Simulation summary

OZn, +1% uniaxial strain along [1-100], other dimensions held by optB88-vdW => total energy per atom referenced to zero strain 0.743 meV atom⁻¹, longitudinal stress in uniaxial tension (+) or compression (−) 1.856 GPa
tetragonal Pd₅PtV₂ (I4/mmm) by LDA (remark: not the ground state; doubtful: it includes the strain energy of another functional's geometry) => ΔHf -0.25 eV atom⁻¹